Ti at the Si position neighboring C at the Si position in β-trisilicon tetranitride in No. 176 (charge -3, spin 1/2, about C1 symmetry, nucleus: Si with 4 N at 1.67 to 1.76 Å, 3.03 Å from the atom with the most spin) was studied in DD-PBE0 on HSE06 geometries, where its net spin on the atom (in its Voronoi cell) equals 0.004 electrons.

Within r2SCAN, P at the O position in beta-gallium sesquioxide (O site surrounded by 3 Ga atoms averaging 1.91 Å away, m_tot(q = 0) = 1 μB, m_tot(q = -1) = 0 μB) (remark: one charge is never the lowest (negative U); this method missed its lab check) is found to have a transition level above valence band (0/-1) of 1.98 eV and a transition level below conduction band (0/-1) of 1.04 eV.

Within LC-ωPBE-D3(BJ)/SMD//B3LYP-D4, Si–F bond cleavage in Si(OH)₃-F by OH⁻ in aqueous solution (2 extra explicit H2O, [etchant] = 1 M, associative pathway) (remark: this method missed its lab check; the change with temperature is unreliable) is found to have a log10 of the Eyring rate per bond in s⁻¹ (80 °C, 1 mol/L of etchant) of 4.9.

Within r2SCAN+rVV10, Cu on Sb's site in BiSbTe3 in P2/m (an ordered alloy) is found to have a Bader charge of the Cu atom (defect charge -2) of 0.21 e.

Within rev-vdW-DF2, O loss from cyclo[C(O)CCHCHCHCH]* to the surface, giving cyclo[CCCHCHCHCH]* + O*, on Ir(100) (remark: not checked against measurements) is found to have a reaction energy (each species adsorbed separately) of -0.44 eV.

Within ωB97M-V/SMD//B3LYP-D4 with 12 explicit outer waters and a learned potential's vibrations, the aqueous conversion of [Cd(CH2N5)2(H2O)4] (octahedral, singlet, ligand bound by 2 ring N) to [Cd(CH2N5)2(H2O)3] (square pyramidal, singlet, ligand bound by 2 ring N) (balanced by liquid water; ligand, in any protonation state: 5-aminotetrazolate) (remark: not checked against measurements; unsure by about 10 kJ/mol) is found to have a standard Gibbs energy change at 25 °C of 12.0 kJ/mol.

a single W adatom on Cu(111) with Si in a quarter of its top layer was studied in PBEsol (remark: not checked against measurements; functionals disagree on its spin; the added element's arrangement is assumed), where its hopping diffusion barrier in the easiest direction equals 1.137 eV and its barrier for exchange with a surface atom equals 0.703 eV.

the reaction AlH3(N(CH3)3)* → AlH3* + N(CH3)3* on Al/Sc-terminated Al3Sc(111) precovered with 5.2 I per nm² (1.16 nm² cell) was studied in rev-vdW-DF2 (remark: this method missed its lab check on clean surfaces' barriers; no saddle was found on the path), where its energy of the proposed path's top relative to the gas-phase reactant equals 0.00 eV and its energy of the proposed path's top less that on the clean surface, both relative to the gas equals 0.84 eV.

A missing O atom neighboring Mg at the Ti position in tetragonal strontium titanium trioxide in No. 140 (charge +1, spin 1/2, on the O site with 4 Sr and 2 Ti at a mean 2.49 Å, about C1 symmetry, nucleus: Sr with 11 O at 2.60 to 2.84 Å, 2.6 Å from the atom with the most spin) was studied in DD-PBE0 on HSE06 geometries (remark: this charge is never the stable one; some of the distortion may be the host's own; the isotropic part lacks core polarization), where its isotropic ⁸⁷Sr hyperfine coupling a equals 5.12 MHz and its axial ⁸⁷Sr hyperfine coupling b (A∥ = a + 2b) equals -0.34 MHz.

Within r2SCAN ΔSCF, an In atom (with a share of the trapped electrons; neighbours O at 2.09, 2.10, 2.12 and 2.22 Å; nearest metal In at 2.90 Å; 1.9 Å from the defect) at an O vacancy (charge 0; the missing O was bonded to 4 In; nearest metals In at 1.9 Å, In at 1.9 Å, In at 2.3 Å, In at 2.4 Å and In at 3.8 Å) in amorphous indium zinc oxide with an atomic In:Zn ratio of 5:1 (remark: not checked against measurements; a learned potential made the glass; it may ionize in a larger cell) is found to have a core-level In 3d binding-energy shift (relative to its element's mean in the defect-free film) of -0.38 eV.

Within ωB97M-V//ωB97X-D3(BJ), the gas-phase ligand exchange BBr3 + SiCl(CH3)3 → BBr2Cl + SiBr(CH3)3 is found to have a Eckart tunneling factor at the highest transition state (100 °C) of 1, a Eckart tunneling factor at the highest transition state (200 °C) of 1, a Eckart tunneling factor at the highest transition state (300 °C) of 1 and a Eckart tunneling factor at the highest transition state (400 °C) of 1.

Within r2SCAN, In on Si's site with added H near the interface of pseudomorphic Si0.75Ge0.25 on Si(001) (Si₀.₇₅Ge₀.₂₅ side of interface 1, d = 3.4 Å) (remark: one site in one model; one charge is only metastable; the passivant doesn't stay bonded at the defect; the same calculation in HSE06 missed its lab check) is found to have a transition level above valence band of Si0.75Ge0.25 (0/-2) of 0.94 eV.

Within r2SCAN, argon trapped by the aluminum vacancy in TiAl (titanium monoaluminide) in No. 123 (Ar coordination: 4 Ti + 4 Al) (remark: run without spin, though r2SCAN would give the crystal moments; rough, from a coarse k-mesh) is found to have a relaxation volume of 9.4 Å³.

vanadium at the coincidence-lattice interface of copper (111) with the titanium-terminated (111) face of TiN (0.66 nm² of interface per solute atom, surface cell ratio 4:3, relative rotation 30°, residual TiN strain -2.4% / -2.4%) was studied in RPBE (remark: the same calculation in r2SCAN missed its lab check; an idealized interface, with no sites tried inside the TiN; the conductor would break within itself first), where its Rice-Wang change in the work of separation per solute atom (negative if embrittling) (solute on the TiN fracture surface) equals 0.48 eV.

the reactant complex of the gas-phase ligand exchange MoH2(O)Cl2 + BH3 → MoH3(O)Cl + BH2Cl (singlet) was studied in ωB97M-V//ωB97X-D3(BJ) (remark: not checked against measurements), where its enthalpy at 298 K relative to the separated reactants equals -54.2 kJ/mol.

interstitial chlorine in low-density amorphous InGaZnO₄ (4.75 g/cm³) (site-averaged) was studied in HSE06 + transition-state theory with r2SCAN prefactors (remark: a learned potential made the glass; not checked against measurements; a lower hop is often missed; one hop doesn't show how mobile it is), where its log10 of the lowest-barrier hop's rate per second (charge -1, Cl moves to another place, at 100 °C) equals 1.1, its log10 of the lowest-barrier hop's rate per second (charge -1, Cl moves to another place, at 250 °C) equals 4.3 and its log10 of the lowest-barrier hop's rate per second (charge -1, Cl moves to another place, at 400 °C) equals 6.0.